optB88-vdW//r2SCAN+rVV10 predicts that the reaction OctPO3H2 → C8H18O3P* + H* (by O-H scission; OctPO3H2 = octylphosphonic acid) on bare Cu(111) slab (1.48 nm² cell) (remark: not checked against measurements) has a reaction energy before product desorption, relative to the separated reactants, with the surface annealed of -1.79 eV. HSE06-D3(BJ)//r2SCAN+rVV10 predicts that the reaction O-H* + Hf(NMe2)4 → O-Hf(NMe2)3* + HNMe2 (Hf(NMe2)4 = tetrakis(dimethylamido)hafnium) at a full inhibitor layer of hexafluoroacetylacetone (enol) (bound by Hhfac + OH* → C5HO2F6* + H2O; 2.5 per nm²) on a-HfO2 slab with 6.7 surface OH per nm² (1.19 nm² cell) (remark: not checked against measurements; a surface atom is drawn up, over an unknown barrier; one patch of a glass that a learned potential made) has a reaction energy to the adsorbed products, relative to the separated reactants of 1.18 eV and a ΔEr for non-interacting reactants going to non-interacting products of 0.82 eV. RPBE//rev-vdW-DF2 predicts that CH3C(C)C(CC)CHCHCC* dissociation into CH3C(C)C(C)CHCHCC* and C* on Ru(0001) (remark: not checked against measurements) has a ΔEr (each adsorbed species calculated separately) of -0.79 eV. rev-vdW-DF2//r2SCAN+rVV10 predicts that the reaction RuCpEt(CO)2 → RuC9H10O2* (in which the surface's Si-N bond parts; RuCpEt(CO)2 = dicarbonyl(cyclopentadienyl)(ethyl)ruthenium) on amorphous Si3N4 with surface densities of 4.3 NH2 and 4.3 NH per nm² (1.16 nm² cell) (remark: not checked against measurements; its edge-sharing tetrahedra may be unusually reactive; one patch of a glass that a learned potential made; the slab has a lower form) has a reaction energy to the adsorbed products, relative to the separated reactants of -0.73 eV. optB88-vdW//rev-vdW-DF2 predicts that Ti(CH3)Br3* → TiBr3* + CH3* on Al-terminated γ-TiAl(110) (remark: this method puts whole depositions too far uphill) has a ΔEr (each adsorbed species calculated separately) of 0.30 eV. optB88-vdW//rev-vdW-DF2 gives the reaction Ti(cyclo[CCHCHCHCH])* → Ti* + cyclo[CCHCHCHCH]* on Si-terminated C54-TiSi2(111) (remark: this method puts whole depositions too far uphill; the surface itself rearranges) a ΔEr (each adsorbed species calculated separately) of 1.43 eV. ωB97M-V//r2SCAN+rVV10 gives the reaction O-H* + Ru(PhEt)(Et-chd) → O-Ru(PhEt)(Et-chd·H)* (Ru(PhEt)(Et-chd) = (1-ethyl-1,4-cyclohexadiene)(ethylbenzene)ruthenium) at a full inhibitor layer of (dimethylamino)trimethylsilane (bound by SiMe3(NMe2) + H* → SiC3H9* + C2H7N; 2.8 per nm²), less one molecule per cell, on a-SiO2 slab with 4.1 surface OH per nm² (1.45 nm² cell) (remark: not checked against measurements; one patch of a glass that a learned potential made; the slab has a lower form) a reaction energy to the adsorbed products, relative to the separated reactants of -0.30 eV. rev-vdW-DF2 gives the reaction CH2OH* → HCHO* + H* on Mo(110) (remark: not checked against measurements) a ΔEr (each adsorbed species calculated separately) of -1.24 eV. optB88-vdW//rev-vdW-DF2 gives AlH* dissociation to Al* and H* on Al-terminated RuAl(100) (remark: this method puts whole depositions too far uphill) a ΔEr (each adsorbed species calculated separately) of 0.31 eV. RPBE//rev-vdW-DF2 predicts that cyclo[C(CCH3)CCCHCH]* + * → cyclo[C(CCH2)CCCHCH]* + H* on NiSi(111) (Ni/Si-terminated) (remark: not checked against measurements) has a ΔEr (each adsorbed species calculated separately) of 0.07 eV. optB88-vdW//r2SCAN+rVV10 gives the reaction MoO2Cl2 → MoO2Cl* + Cl* at a full inhibitor layer of HCOOH (bound by HCOOH → CHO2* + ½ H2; 5.6 per nm²), less one molecule per cell, on clean (100)-oriented TiN surface (1.78 nm² cell) (remark: not checked against measurements) a reaction energy to the adsorbed products, relative to the separated reactants of -1.96 eV. r2SCAN+rVV10 predicts that the etch step *TiCl2 + *Cl → TiCl3(g) (the Ti is an adatom, and takes Cl from the terrace) on Ti(0001) with 0.8 Cl per nm² on its terrace (1.19 nm² cell) (remark: not checked against measurements; r2SCAN+rVV10's magnetism here may be an artefact) has a reaction energy to the adsorbed product in its lowest form found of 0.37 eV.